According to r²SCAN, a V_N⁰ center in MgZr₃N [Cmcm] has a net moment change per monovacancy (ΔM_vac) of 0.00 μ_B. At the r2SCAN+rVV10 level, a V_Te⁰ center in Nb₃Sb₂Te₅ [I4̄3m] shows a net moment change per monovacancy (ΔM_vac) of 0.00 μ_B. According to r2SCAN+rVV10, a V_I⁰ center in Rb₃Au₃I₈ [C2/c] has a net moment change per monovacancy (ΔM_vac) of 1 μ_B. At the r²SCAN level, a V_Sr⁰ center in SrAu₂Ge₂ [I4/mmm] shows a net moment change per monovacancy (ΔM_vac) of 0.00 μ_B.